Compound & System & Method & Remark & Bader charge of Cu (ground state) [e] & Bader charge of Cu (with the core hole, counting its charge) [e] & Range of the initial-state Cu 2p3/2 shifts over the like atoms (highest less lowest) [eV] \\
\hline
bare Cu(111) & surface Cu atom (bonded to 9 Cu, and to Si of the adsorbate; level with the adsorbate-free surface's top heavy atom; one of 2 alike) beside reacted SiH3(OH) (split into H3OSi (on Cu) and H (on Cu)), coverage 1.14 per nm² & r2SCAN on r2SCAN+rVV10 geometries & other products may be lower & -0.05 & 0.45 & 0.06 \\